Compound, Symmetry, Theory, Magnetic moment [μB/atom]
Sc2TaCo3, P4/mmm, optPBE-vdW, 0.3